| Formula | Space group | Theory | d(log moment)/d(log volume) | Modulus of hydrostatic compression [GPa] |
|---|---|---|---|---|
| tetragonal FeHfMg2Rh4 | P4/mmm | r²SCAN | 0.40 | 171 |
| tetragonal CoGa4Pt3Y2 | P-4m2 | r²SCAN | 3.67 | 125 |
| tetragonal AlLa5Zn2 | I4/mcm | r²SCAN | 11.9 | 32.9 |
| Remeika phase Co4Gd3Sn13 | - | r²SCAN | 0.07 | 88.8 |
| orthorhombic AsFeGeO | Pmc2_1 | r²SCAN | 0.36 | 39.7 |
| LaMn2GeP | I4mm | r²SCAN | 0.61 | 71.2 |
| orthorhombic Fe3Pd3Rh2 | Pmmm | r²SCAN | 0.31 | 190 |
| monoclinic AgCuF3 | C2/m | r²SCAN | 0.13 | 28.3 |